Calculated properties

Compound	Symmetry	Case	Method	Remark	Result	experiment
BiCd2SbI4	P2/m	temperature: 600, bands: hse06, carriers: electrons, doping: 19	strained cells' levels (r2SCAN, without spin-orbit coupling)	-	conduction-band deformation potential 1.4 eV	-
CuNbTi	P4/nmm	-	DFT-r2SCAN	-	volume 15.4 Å3/atom	-
Sc6O5N	P-3m1	-	DFT-PBEsol	-	G-modulus 126 GPa; elastic modulus 311 GPa	-
SF7B	P2_13	-	rev-vdW-DF2	-	E_f -2.23 eV/atom	SF7B (phase not stated): formation enthalpy = -2025 kJ/mol (298 K)
Al2GeTe	I-42d	-	the Wannier-Mott model (on r2SCAN's masses and permittivity)	by the Wannier-Mott model	computed electron–hole binding energy counted in the optical gap E_opt 0.02 eV	-
Mg6Sc2N	P-3m1	compare: mixture	DFT (LDA)	-	band gap calculated within the local density approximation 0.00 eV	-
Al4BeS7	Cc	-	DFT-r2SCAN	-	G-modulus 32 GPa; elastic modulus 78 GPa	-
CaGeN2	P212121	-	r2SCAN+U	-	bulk elastic modulus 112 GPa	-
NbZnMgLaN4	Cc	-	r2SCAN with independent particles and HSE06's gap, at 589 nm	-	birefringence at 589 nm (if below the direct band gap) 0.078; refractive index at 589 nm (for photon energies below the direct gap) 2.66	-
2H-FeCuO2	-	-	r2SCAN+U	-	G-modulus 53 GPa; elastic modulus 142 GPa	-
SnHfS3	Cmc2_1	-	G0W0 with spin-orbit coupling	-	computed E_g 2.03 eV	-
NaFe2As2	I4/mmm	-	DFT-r2SCAN	-	max. atomic moment 2.88 Bohr magnetons; magnetization 0.00 T; modulus of the electron spin polarization P(E_F) 0.00 %; energy change from FM to the most stable non-FM ordering -212 meV per magnetic atom	-